Calculated properties

At the level of a mean-field microkinetic model on RPBE//rev-vdW-DF2 (worse than guessing on published processes), AB-type thermal ALD of Mo on Mo(111) (A = Mo(CH2CHCH2)Cp(CO)2, B = O₂) (doses: 10 Pa for 2 s then 100 Pa for 10 s, with 5 s purges) (remark: this model missed its lab check; the growth of metal is probably false, as such processes give oxides; the precursor already loosens a ligand as it lands; the model has no sink for the precursor's carbon, so any that stays limits growth; saturation is unsure, as dense layers rebuild the surface; no growth of Mo, with solid Mo4O11 favoured; that may be false, as this functional puts deposition too far uphill) shows a net Mo gain per ALD cycle at a substrate temperature of 100 °C of 0.00 atoms/nm² and a net Mo gain per ALD cycle at a substrate temperature of 200 °C of 0.00 atoms/nm².